First-principles data

According to r2SCAN with spin–orbit coupling, Cl2 Fr2 I2 Pb1 (I4/mmm, no. 139) has a spin-orbit-induced spin splitting in the valence band of 0.00 meV, a spin-splitting coefficient α$_{VB}$ of 0.00 eV Å, a spin splitting of the conduction band of 0.00 meV and a conduction-band spin-splitting constant α of 0.00 eV Å.